Calculated properties

According to LAK on r2SCAN geometries, an O atom (bonded to 2 In and 2 Ga; to 3 In and 2 Ga without the defect; 3.27 Å from the defect) at an O vacancy holding two H (charge +2; as one H on metal and a hydroxyl; the missing O was bonded to 2 In and 2 Ga; nearest metals Ga at 1.8 Å, Ga at 1.9 Å, In at 2.7 Å, In at 3.2 Å and Ga at 3.5 Å) in a-In-Ga-O (cation ratio In:Ga = 2:1) (remark: such values missed their lab check; a learned potential made the glass; includes a lasting rearrangement of the glass) has an electric quadrupole coupling constant C_Q of the O-17 nucleus of 2.94 MHz.